When ScWCu2C (C2/m) is calculated with r2SCAN, the formation enthalpy is -0.24 eV/atom.
When PdRuMoO6 (P-1) is calculated with r2SCAN, the formation enthalpy is -1.38 eV/atom.
When Y2Mg3P4 (R-3m) is calculated with r2SCAN+rVV10, the formation enthalpy is -1.20 eV/atom.
When scandium monosilicide (Cmcm) is calculated with r2SCAN, the formation enthalpy is -0.65 eV/atom.
When Nb2MoTe4 (P63/m) is calculated with r2SCAN+rVV10, the formation enthalpy is -0.44 eV/atom.
When MoMn7As6 (Cm) is calculated with r2SCAN+rVV10, the formation enthalpy is -0.39 eV/atom.
We ran r2SCAN on thulium(III) sulfide (C2/m) and found that its formation enthalpy is -2.32 eV/atom.
We ran r2SCAN+rVV10 on ZrSeF2 (I4/mmm) and found that its formation enthalpy is -3.00 eV/atom.
When Hf2SnO5 (Pnma) is calculated with r2SCAN+rVV10, the formation enthalpy is -3.02 eV/atom.
We ran r2SCAN on Hf2TaC2N (P4/nmm) and found that its formation enthalpy is -1.25 eV/atom.
We ran BEEF-vdW on La2Sn2Te (I4/mmm) and found that its formation enthalpy is -1.01 eV/atom.
When MgGe2Bi2 (I4/mmm) is calculated with r2SCAN+rVV10, the formation enthalpy is 0.20 eV/atom.
When Cs2SrTe2 (Ibam) is calculated with r2SCAN, the formation enthalpy is -1.49 eV/atom.
When Rb7Mn2I11 (C2/c) is calculated with r2SCAN+U+rVV10, the formation enthalpy is -1.43 eV/atom.
When α-gallium oxide (R-3c) is calculated with r2SCANh, the formation enthalpy is -2.10 eV/atom. In the lab, Ga2O3 (C2/m) shows a formation enthalpy of -1090 kJ/mol.
We ran r2SCAN on W4Ge3 (P2_1/m) and found that its formation enthalpy is 0.12 eV/atom.
We ran r2SCAN on NiRhTe4 (P2_1/c) and found that its formation enthalpy is -0.30 eV/atom.
We ran r2SCAN on Rb2N2Cl (Pmmm) and found that its formation enthalpy is -0.96 eV/atom.
We ran r2SCAN on K2Ba2SCl4 (P21/c) and found that its formation enthalpy is -2.49 eV/atom.
When Ni2Pd4Ag (I4/mmm) is calculated with r2SCAN, the formation enthalpy is -0.01 eV/atom.
When CuFe2O2F4 (P4_2/mnm) is calculated with r2SCAN+U, the formation enthalpy is -2.01 eV/atom.
We ran r2SCAN+U on NiMnO2 (Pnnm) and found that its formation enthalpy is -1.49 eV/atom.
We ran r2SCAN on Sr6(O2)7 (P2_1/m) and found that its formation enthalpy is -1.87 eV/atom.
We ran r2SCAN on Co3Pd9Te8 (R32) and found that its formation enthalpy is -0.26 eV/atom.